Q: What does PET-OMAD-S (machine-learned potential) give for the Mg_In defect in Y-Ag-In compound Y5Ag2In (No. 140) (on 1 of 4 sublattice sites)?
A: The substitution energy is 1.33 eV.

Q: What does optB88-vdW give for Sn substituting for In in Co4InSe8 (F-43m) (1 in 4) (remark: doubtful: it includes the strain energy of another functional's geometry)?
A: The substitution energy is 0.29 eV.

Q: What does PBEsol give for the Ga_Mg defect in MgLaNO (No. 29) (on 1 of 8 sublattice sites)?
A: The substitution energy is 1.87 eV.

Task: estimate the GAM result for the In_Mg defect (3-fold site) in Ba-Mg compound Ba6Mg7 (No. 166) (on 1 of 14 sublattice sites) (remark: doubtful: it includes the strain energy of another functional's geometry).
Answer: substitution energy -0.47 eV

Q: What does r2SCAN-L give for the Re_Ni defect in CsCl-type nickel monoaluminide (on 1 of 16 sublattice sites) (remark: doubtful: it includes the strain energy of another functional's geometry)?
A: The substitution energy is 1.22 eV.

Task: estimate the r2SCAN+D3(BJ) result for the I_S defect (site 3 of 6) in hafnium tantalum tin sulfide (HfTaSnS6) (No. 156) (on 1 of 24 sublattice sites).
Answer: substitution energy 1.05 eV

Q: What does SevenNet-l3i5 (machine-learned potential) give for the Re_Pt defect in L12 VPt3 (on 1 of 24 sublattice sites)?
A: The substitution energy is 0.06 eV.

Task: estimate the MS-PBEl result for the Ag_Rh defect in Sc-Hf-Rh-Zn compound ScHfRhZn (No. 216) (on 1 of 8 sublattice sites) (remark: doubtful: it includes the strain energy of another functional's geometry).
Answer: substitution energy 1.53 eV

Task: estimate the r2SCAN+SOC result for Al substituting for Zn (4-fold site) in Sr2Pt4Zn3Ga (C222) (1 in 9) (remark: doubtful: it includes the strain energy of another functional's geometry).
Answer: substitution energy -0.76 eV

Task: estimate the SevenNet-0 (machine-learned potential) result for the C_N defect in ordered In1.5Ga1.5NAs2 (No. 8) (on 1 of 6 sublattice sites).
Answer: substitution energy 1.68 eV

Task: estimate the PBEsol result for the Pt_Co defect in Hf-Co-Al compound HfCo2Al5 (No. 139) (on 1 of 8 sublattice sites).
Answer: substitution energy -0.77 eV

Task: estimate the HSE06 result for the O_N defect in zirconium titanium molybdenum nitride (Zr2TiMo3N6) (No. 149) (on 1 of 18 sublattice sites) (remark: doubtful: it includes the strain energy of another functional's geometry).
Answer: substitution energy -2.09 eV